Calculated properties

crystal & space group & case & method & remark & result \\
\hline
diffusion of the pair of substitutional Ru and a vacancy on Al sites along the Σ3 (112)[1-10] symmetric tilt grain boundary in CsCl-type RhAl & - & - & r²SCAN & not checked against measurements; the defect's lowest form includes an antisite, and might come apart; a path might leave an antisite behind; not relaxed in its magnetic state & [11-1] migration barrier 2.76 eV \\
Ti2CN & I4_1/amd, tetragonal & vacancy-mediated migration of sodium, alloy with ordered site occupancy, diffusing atom at a Ti lattice site, forming a pair with a missing Ti atom & PBEsol on r²SCAN geometries & not checked against measurements; activation energies built on it missed their lab check & Em (3D) 4.30 eV; highest saddle-point energy for solute jumps, relative to the most stable solute–vacancy pair 3.13 eV \\
Mo2C & Pbcn & Ga migration by the vacancy mechanism, on Mo's site, paired with a vacancy of Mo, axes a < c < b & RPBE on r²SCAN geometries & not checked against measurements; activation energies built on it missed their lab check & migration barrier within the (010) plane 2.95 eV; upper limit on the migration energy for diffusion in all three dimensions 3.07 eV; highest saddle-point energy for solute jumps, relative to the most stable solute–vacancy pair 0.73 eV \\
ZrSi2 & Cmcm, orthorhombic & Rh_i migration, c < a < b setting & RPBE on r²SCAN geometries & not checked against measurements & migration barrier Em (∥ [100]) 2.92 eV; migration barrier within the (010) plane 2.94 eV; upper limit on the migration energy for diffusion in all three dimensions 5.27 eV; highest saddle-point energy along the Rh diffusion path relative to bulk Rh 1.75 eV \\
Au & - & vacancy-mediated tin diffusion on the gold sublattice, path: the lowest for long-range travel & RPBE & - & diffusion barrier 0.49 eV \\
IrSi & Pnma, orthorhombic & vacancy-mediated migration of osmium, Ir-substitutional, in a pair with V_Ir, axes chosen so that c > a > b & PBEsol on r²SCAN geometries & not checked against measurements; an upper bound; activation energies built on it missed their lab check & migration barrier Em (∥ [010]) 3.13 eV; upper limit on the migration energy for diffusion in all three dimensions 3.17 eV; highest saddle-point energy for solute jumps, relative to the most stable solute–vacancy pair 3.13 eV \\
hexagonal GeO2 & - & Ag_i migration, path: the lowest for long-range travel along one line, charge +1 & r²SCAN & not checked against measurements & diffusion barrier 0.15 eV; migration volume (positive if pressure raises the barrier) 3.6 Å3; rate of change of the diffusion barrier with equibiaxial tensile strain in the (001) plane -23 meV/%; minimum strain derivative of the migration barrier over orientations, uniaxial stress along [100] (tensile strain positive) -57 meV/%; upper limit over orientations of the slope of hopping barrier versus tensile strain, uniaxial loading along [100] 17 meV/% \\
Ta4N5 & I4/m, tetragonal & W_i migration & PBEsol on r²SCAN geometries & not checked against measurements & migration barrier Em (∥ [001]) 5.27 eV; upper limit on the migration energy for diffusion in all three dimensions 5.27 eV; highest saddle-point energy along the W diffusion path relative to bulk W 7.60 eV \\
TaN & P-6m2, hexagonal & Cd_i migration & optB86b-vdW on r²SCAN geometries & not checked against measurements; a lower, disordered structure isn't counted & migration barrier within the (001) plane 2.21 eV; upper limit on the migration energy for diffusion in all three dimensions 3.78 eV; highest saddle-point energy along the Cd diffusion path relative to bulk Cd 17.26 eV \\
Os & P6_3/mmc, hexagonal & vacancy-mediated migration of bismuth, substituting for Os, as a complex with a vacant Os site & optB86b-vdW on r²SCAN geometries & not checked against measurements & migration barrier within the (001) plane 3.40 eV; upper limit on the migration energy for diffusion in all three dimensions 3.52 eV; highest saddle-point energy for solute jumps, relative to the most stable solute–vacancy pair 0.85 eV; Eb(solute–vacancy), with Eb > 0 for attraction 1.25 eV \\
CaF2 & Fm-3m & Sc migration by the vacancy mechanism, path: the lowest for long-range travel, on Ca's site, paired with a vacancy of Ca, charge -1 & PBEsol & not checked against measurements & diffusion barrier 2.02 eV; migration volume (positive if pressure raises the barrier) 21.1 Å3; dE_m/dε for in-plane biaxial strain, (001) plane (ε > 0 in tension, min. over orientations) -193 meV/%; strain derivative of the migration barrier for biaxial strain in the (001) plane (tensile positive), maximum over orientations -118 meV/%; minimum strain derivative of the migration barrier over orientations, uniaxial stress along [110] (tensile strain positive) -80 meV/%; upper limit over orientations of the slope of hopping barrier versus tensile strain, uniaxial loading along [110] 19 meV/% \\
TiTaN2 & I41/amd & Sn migration by the vacancy mechanism, an ordered alloy, on N's site, paired with a vacancy of N & r²SCAN & not checked against measurements; activation energies built on it missed their lab check & migration barrier Em (∥ [010]) 2.40 eV; upper limit on the migration energy for diffusion in all three dimensions 2.46 eV; highest saddle-point energy for solute jumps, relative to the most stable solute–vacancy pair 0.77 eV \\
Ni2Si & Pnma, orthorhombic & vacancy-mediated migration of tungsten, Ni-substitutional, in a pair with V_Ni, axes chosen so that c > a > b & PBEsol on r²SCAN geometries & not checked against measurements; activation energies built on it missed their lab check & migration barrier Em (∥ [010]) 1.83 eV; upper limit on the migration energy for diffusion in all three dimensions 2.34 eV; highest saddle-point energy for solute jumps, relative to the most stable solute–vacancy pair 1.68 eV \\
HfN & Fm-3m, cubic & vacancy-mediated migration of cadmium, substituting for N, as a complex with a vacant N site & RPBE on r²SCAN geometries & not checked against measurements; activation energies built on it missed their lab check & Em (3D) 2.90 eV; highest saddle-point energy for solute jumps, relative to the most stable solute–vacancy pair 2.65 eV \\
TiB2 & P6/mmm, hexagonal & vacancy-mediated migration of osmium, substituting for Ti, as a complex with a vacant Ti site & RPBE on r²SCAN geometries & not checked against measurements; activation energies built on it missed their lab check & migration barrier within the (001) plane 5.64 eV; upper limit on the migration energy for diffusion in all three dimensions 8.62 eV; highest saddle-point energy for solute jumps, relative to the most stable solute–vacancy pair 5.64 eV \\
V2AlC & P6_3/mmc, hexagonal & Sb_i migration & PBEsol on r²SCAN geometries & not checked against measurements & migration barrier within the (001) plane 1.55 eV; upper limit on the migration energy for diffusion in all three dimensions 7.60 eV; highest saddle-point energy along the Sb diffusion path relative to bulk Sb 5.72 eV; ΔE (true interstitial − most stable form, on a host atom's site) 1.52 eV; activation energy for migration as a true interstitial, with no stop on a host atom's site 5.50 eV \\
RuSi & Pm-3m, cubic & interstitial vanadium diffusion & RPBE on r²SCAN geometries & not checked against measurements; a lower path may be missing & Em (3D) 0.37 eV; highest saddle-point energy along the V diffusion path relative to bulk V 6.53 eV; activation energy for migration as a true interstitial, with no stop on a host atom's site 0.21 eV \\
Hf & P6_3/mmc, hexagonal & vacancy-mediated migration of titanium, substituting for Hf, as a complex with a vacant Hf site & PBEsol on r²SCAN geometries & not checked against measurements & Em (3D) 0.99 eV; highest saddle-point energy for solute jumps, relative to the most stable solute–vacancy pair 1.00 eV; Eb(solute–vacancy), with Eb > 0 for attraction 0.01 eV \\
diffusion of the pair of substitutional As and a vacancy on Si sites along the (211) twin boundary in C11b WSi2 & - & - & r²SCAN & not checked against measurements & [1-20] migration barrier 1.61 eV; [21-5] migration barrier 1.61 eV; lowest-direction migration energy relative to bulk 0.61 eV \\
the Si vacancy on Si-terminated C49 TiSi2(021) & - & top atoms shifted to the lowest form found in the cut's own cell & PBEsol & the same calculation in r2SCAN missed its lab check on pure metals' adatoms; its lowest form is 2 × Si vacancy plus Si adatom; a lower path may exist; may depend on the cell's size; uses lower magnetic states in which it wasn't relaxed & migration barrier across [100] 1.32 eV; effective diffusion barrier across [100], formation energy plus migration barrier, stoichiometric crystal at 300 °C 1.50 eV; barrier height for diffusion across [100] (lowest metastable state on the path taken as zero) 1.18 eV \\
MoC & P-6m2, hexagonal & Ir_i migration & PBEsol on r²SCAN geometries & not checked against measurements & migration barrier within the (001) plane 1.27 eV; upper limit on the migration energy for diffusion in all three dimensions 3.35 eV; highest saddle-point energy along the Ir diffusion path relative to bulk Ir 10.84 eV; ΔE (true interstitial − most stable form, on a host atom's site) 0.44 eV; activation energy for migration as a true interstitial, with no stop on a host atom's site 4.76 eV \\
Ni3Si & Pm-3m, cubic & vacancy-mediated migration of bismuth, from substitutional Bi on the Ni sublattice plus an Ni vacancy, the most stable pair having Bi on an Si site & RPBE on r²SCAN geometries & not checked against measurements; an upper bound; activation energies built on it missed their lab check & Em (3D) 2.10 eV; highest saddle-point energy for solute jumps, relative to the most stable solute–vacancy pair 1.20 eV \\
Ta5N6 & P6_3/mcm, hexagonal & Si_i migration & optB86b-vdW on r²SCAN geometries & not checked against measurements; a lower path may be missing; may be a little too low, as the path may rely on the cell's periodic images & migration barrier within the (001) plane 3.45 eV; upper limit on the migration energy for diffusion in all three dimensions 8.76 eV; highest saddle-point energy along the Si diffusion path relative to bulk Si 6.05 eV \\
MoSi2 & I4/mmm, tetragonal & vacancy-mediated migration of indium, substituting for Si, as a complex with a vacant Si site & r²SCAN & not checked against measurements; activation energies built on it missed their lab check & migration barrier within the (001) plane 0.84 eV; upper limit on the migration energy for diffusion in all three dimensions 1.82 eV; highest saddle-point energy for solute jumps, relative to the most stable solute–vacancy pair 0.43 eV \\